Q: What does r²SCAN ΔSCF on r²SCAN+rVV10 geometries give for a surface Rh atom (bonded to 9 Rh, and to Zr of the adsorbate; 0.1 Å below the adsorbate-free surface's top heavy atom) beside intact adsorbed ZrCl4 on clean Rh(111) surface (θ = 1.01 nm⁻²) (remark: its lab check passed, but had no case like this)?
A: The binding energy Eb of the rhodium 3d5/2 level with respect to the Fermi energy after calibration to one experimental line is 307.12 eV, the rhodium 3d5/2 core-electron binding energy shift (ΔCEBE) from the same level in the substrate is -0.10 eV, the Rh 3d5/2 BE shift from the substrate line (initial-state part only) is -0.49 eV and the Rh 3d5/2 final-state shift vs. the substrate line is 0.39 eV.